DFT results

We ran r2SCAN+rVV10 on Mg2AuAlSe4 (I-42m) and found that its volume is 24.9 Å³/atom.

When Sn2CuAgS4 (Fmm2) is calculated with r2SCAN meta-GGA, the reflectance (450 nm) is 24 %, the reflectance (550 nm) is 31 %, the reflectance (633 nm) is 35 % and the reflectance (650 nm) is 36 %.

We ran HSE06 hybrid DFT on PaI4F (I4/m) and found that its calculated least direct gap is 2.46 eV, its calculated band gap with spin-orbit coupling is 2.08 eV and its calculated least direct gap with spin-orbit coupling is 2.21 eV.

We ran HSE06 hybrid DFT on HgGeSb2 (I-42d) and found that its calculated band gap with spin-orbit coupling is 0.00 eV.